Relaxed structures from a DFT study of the gas-phase insertion SiH2I2 + SiHCl → SiH2ClSiHI2

They can include metastable forms and fragments. Learned potentials proposed many of the starting structures.

A free molecule (1 Cl, 3 H, 2 I and 2 Si atoms, singlet), relaxed in ωB97X-D3(BJ):
8
pbc="F F F"
Cl -1.781 -1.598 -1.235
Si -1.175 -0.219 0.163
H -1.245 -0.831 1.51
H -2.065 0.963 0.082
Si 1.021 0.367 -0.272
H 1.257 1.005 -1.585
I 2.372 -1.625 -0.13
I 1.618 1.938 1.467

The reactants' complex (1 Cl, 3 H, 2 I and 2 Si atoms, singlet), relaxed in ωB97X-D3(BJ):
8
pbc="F F F"
I 0.763 1.611 0.828
Si 0.997 -0.588 -0.225
H -0.134 -1.406 0.233
H 1.089 -0.385 -1.678
I 3.069 -1.53 0.565
Si -2.032 1.505 0.484
H -1.9 0.189 1.237
Cl -1.852 0.603 -1.443
